{"compound": "adsorbate-free Co(0001)", "system": "reaction F* + BF2* → BF3 (ligand's removal by a reducing agent's fragment; following BF3 → BF2* + F*; the grafted B is bonded to two Co of the surface), 0.84 nm² supercell", "method": "rev-vdW-DF2//r²SCAN+rVV10", "remark": "not checked against measurements", "activation barrier [eV]": 0.41, "reverse barrier (from the adsorbed products) [eV]": 0.86}
{"compound": "germanium (100) surface in the 2×1 reconstruction with one fluorine atom at each end of every dimer", "system": "etch step F2(g) → F (on a further Ge and a further Ge) + F (on the site's neighbour Ge), with the surface's Ge-Ge parted (the first reaction of F2 near the Ge-Ge back bond of (*Ge)2(*GeF)GeF), cell area 1.28 nm²", "method": "rev-vdW-DF2//r²SCAN+rVV10", "remark": "r2SCAN+rVV10 missed its lab check on barriers; another bond may react more easily", "activation barrier (from the adsorbed state) [eV]": 0.01, "transition-state energy (relative to the separated reactants) [eV]": -0.18, "reverse barrier [eV]": 4.50, "overall barrier (largest rise from any state to a later one) [eV]": 0.01}
{"compound": "vitreous Si₄O₅N₂", "system": "reaction Si-O + H2 → Si-H + H-O of one molecule with one Si-O bond, at the bond with the most stable TS found", "method": "rev-vdW-DF2 on r²SCAN+rVV10 geometries", "remark": "barely checked against measurements; a learned potential made the glass; probably about 0.2 eV too low, to judge by coupled cluster on molecules", "activation barrier (from the molecule's lowest state beside the bond) [eV]": 0.83}
{"compound": "amorphous SiO₂ terminated with free OH groups at 1.4 per nm²", "system": "etch step (*O)Si(OH)3 + H2O(g) → *OH + Si(OH)4(g) (H2O breaking the last Si-O back bond; once the site has reacted with 2 H2O), at the Si atom initially coordinated to four O atoms at 1.61, 1.63, 1.63 and 1.63 Å, breaking the 1.63 Å bond, 1.45 nm² supercell", "method": "r²SCAN+rVV10", "remark": "this method missed its lab check on barriers; one patch of a glass that a learned potential made; one site of one small amorphous model; the reference surface relaxed to a lower form; the surface is metastable, as it has a lower form", "activation barrier (from the adsorbed state) [eV]": 1.49, "transition-state energy (relative to the separated reactants) [eV]": 0.80, "reverse barrier (from the adsorbed products) [eV]": 1.08, "overall barrier (largest rise from any state to a later one, desorption included) [eV]": 1.68}
{"compound": "HfF₄ (100) surface", "system": "ligand transfer F* + Zn(CH3)2 → CH3* + ZnF(CH3), which hands CH3 to a top Hf atom (originally bonded to 6 F), 1.52 nm² supercell", "method": "r²SCAN+rVV10", "remark": "this method missed its lab check on barriers; the saddle covers only part of the step; the saddle may be that of another motion", "activation barrier (from the adsorbed state) [eV]": 0.17, "transition-state energy (relative to the separated reactants) [eV]": -0.70, "reverse barrier (from the adsorbed products) [eV]": 0.15, "overall barrier (largest rise from any state to a later one, desorption included) [eV]": 2.04}
{"compound": "β-Si₃N₄(0001) at 6.0 Si-H/nm² plus 6.0 NH/nm²", "system": "etch step (*N)2(*NH)SiH + HF(g) + H2O(g) → (*N)2SiHF···*NH2 + H2O(g) (HF adding across the Si-N back bond (to *NH), with H2O as the proton's relay), cell area 1.50 nm²", "method": "HSE06-D3(BJ)//r²SCAN+rVV10", "remark": "r2SCAN+rVV10 missed its lab check on barriers; a lower path may exist", "activation barrier (from the adsorbed state) [eV]": 1.23, "transition-state energy (relative to the separated reactants) [eV]": 0.27, "reverse barrier (from the adsorbed products) [eV]": 0.54}
{"compound": "otherwise H-covered 4H-SiC(0001)", "system": "reaction H(g) + CH3* → CH2* + H2(g) (abstraction by a radical) at a surface Si atom, a neighbouring Si bears H, 0.98 nm² cell", "method": "ωB97M-V//r²SCAN+rVV10", "remark": "r2SCAN+rVV10 missed its lab check on barriers", "activation barrier (from the adsorbed state) [eV]": 0.50, "transition-state energy (relative to the separated reactants) [eV]": 0.54, "reverse barrier (from the adsorbed products) [eV]": 0.63, "overall barrier (largest rise from any state to a later one, desorption included) [eV]": 0.54}
{"compound": "Si(100)-(2×1), with one H on each dimer atom", "system": "reaction Si-H* + Ta(NMe2)5 → Si-NMe2* + TaH(NMe2)4 (ligand's swap with surface hydrogen), 1.18 nm² cell", "method": "r²SCAN+rVV10", "remark": "not checked against measurements", "activation barrier (from the adsorbed state) [eV]": 1.27, "transition-state energy (relative to the separated reactants) [eV]": 0.47, "reverse barrier (from the adsorbed products) [eV]": 0.31, "overall barrier (largest rise from any state to a later one, desorption included) [eV]": 1.27}
{"compound": "α-Al₂O₃(0001), hydroxylated, 15.3 bridging OH groups/nm²", "system": "reaction O-H* + [Cu(iPr-amd)]2 → O-Cu2(iPr-amd)* + HiPr-amd (first ligand exchange; iPr-amd = N,N'-diisopropylacetamidinato), 1.37 nm² supercell", "method": "HSE06-D3(BJ)//r²SCAN+rVV10", "remark": "r2SCAN+rVV10 missed its lab check on barriers", "activation barrier (from the adsorbed state) [eV]": 1.61, "transition-state energy (relative to the separated reactants) [eV]": -0.32, "reverse barrier (from the adsorbed products) [eV]": 0.42, "overall barrier (largest rise from any state to a later one, desorption included) [eV]": 1.72}
{"compound": "clean β2(2×4) reconstruction of InAs(001)", "system": "reaction H2S(g) → SH* + H* (dissociative adsorption) at the two atoms of one dimer (bare As and bare As), for a top dimer in a 2.96 nm² periodic cell", "method": "HSE06-D3(BJ)//r²SCAN+rVV10", "remark": "r2SCAN+rVV10 missed its lab check on barriers; the saddle may be that of another motion", "activation barrier (from an intermediate) [eV]": 1.53, "transition-state energy (relative to the separated reactants) [eV]": 0.57, "reverse barrier (from an intermediate) [eV]": 0.95}
{"compound": "Si₀.₅Ge₀.₅(100)-(2×1) with its dimer atoms each bearing one Cl", "system": "etch step H(g) → H (on its neighbour Si), with the surface's Si-Si parted (the first reaction of H• near the Si-Si back bond of (*GeCl)(*Si)2SiCl), near the site: one Si atom starts bonded to Si at 2.36, Si at 2.36, Si at 2.39, Ge at 2.41 Å, 1.22 nm² cell", "method": "HSE06-D3(BJ)//r²SCAN+rVV10 with a CCSD(T) cluster correction", "remark": "this method missed its lab check on barriers; another bond may react more easily; one random arrangement of the alloy; semilocal DFT tends to lower or remove radicals' barriers; the saddle may be that of another motion", "activation barrier (from the adsorbed state) [eV]": 0.05, "transition-state energy (relative to the separated reactants) [eV]": 0.03, "reverse barrier [eV]": 0.93, "overall barrier (largest rise from any state to a later one) [eV]": 0.05}
{"compound": "otherwise uncovered germanium (001) surface with 2×1 periodicity", "system": "reaction CH3* + H* → CH4(g) (recombinative desorption) at facing atoms of two dimer rows (Ge-CH3 and Sn-H), 2.56 nm² supercell", "method": "HSE06-D3(BJ)//r²SCAN+rVV10", "remark": "r2SCAN+rVV10 missed its lab check on barriers", "activation barrier [eV]": 1.91, "reverse barrier (from the adsorbed products) [eV]": 1.92}